Computed values

* a-InGaO (In:Ga = 2:1), In atom (bonded to 6 O at 2.08 to 2.31 Å), defect-free, melt-quenched sample 5: HSE06 on r2SCAN geometries (remark: such values missed their lab check, which had only other elements; a learned potential made the glass) ¹¹⁵In NMR quadrupolar coupling parameter C_Q -271 MHz
* transition state of the gas-phase addition Nb((CH3)3CN)(N(CH3)2)3 + BCl3 → Nb(BCl2NC(CH3)3)(N(CH3)2)3Cl, step 2 of 2 on the singlet surface: ωB97X-D3(BJ) imaginary frequency ν‡ (absolute value) 130 cm⁻¹, bond length d_Nb–Cl of the additional bond between the two reacting species 2.81 Å, Nb-Cl Mayer bond order (extra bond between the reactants) 0.44, sum of Hirshfeld charges on the atoms of the first reactant 0.26 e